First-principles data

When NaAgAu2O2 (space group Cmme) (1 + 1 superlattice) is calculated with DFT-PBEsol, the Na–neighbour distance averaged over the 2 closest atoms is 2.187 Å.